Computed values

Compound, System, Theory, Remark, Result
acid hydrolysis of the Ge–O bond in the GeO2 cluster model GeCl3-OGeH3 by aqueous H3O⁺, "3 additional explicit water molecules, 1 M etchant, associative mechanism", ωB97M-V/C-PCM//B3LYP-D4, this method missed its lab check, "G_rel of the reactant complex (RC) at 25 °C, with the infinitely separated reactants set to zero 49.5 kJ/mol; Gibbs free energy change at 25 °C from the separated reactants to transition state 1 (Ge-O bond-forming step) 68.3 kJ/mol; ΔG for forming the first intermediate, an adduct, from the separate reactants at 25 °C 75.0 kJ/mol; free energy of intermediate 2 (an adduct) with respect to the isolated reactants at 25 °C 79.1 kJ/mol; ΔG(INT3, adduct) vs. separated reactants at 25 °C 68.5 kJ/mol; fourth transition-state free energy with respect to infinitely separated reactants (germanium–oxygen bond cleavage, 25 °C) 68.0 kJ/mol"
"a-SiC:H (42 at.% H, Si40C44H60)", "reaction Si-H + H2 → Si-H + H2 of one molecule with one Si-H bond, for a single 1.48 Å bond judged typical, the attacked silicon binding hydrogen at 1.48 Å and three carbon atoms at 1.85, 1.87 and 1.89 Å, the leaving hydrogen binding 1 Si", r2SCAN+rVV10, "this method missed its lab check on reaction energies; the glass is a bond-switching model; an exchange, so it measures only a rearrangement of the glass", "ΔGr (byproduct removed to the gas phase, T = 25 °C, pi = 1 bar for every gas) 0.00 eV; ΔGr (byproduct removed to the gas phase, T = 400 °C, pi = 1 bar for every gas) 0.00 eV; ΔGr (byproduct removed to the gas phase, T = 900 °C, pi = 1 bar for every gas) 0.00 eV"